Simulation summary

When TiVO4 (P21/m) (-3% biaxial strain in the (100) plane) is calculated with PBE+U, the magnetic moment is 0.17 Bohr magnetons per atom.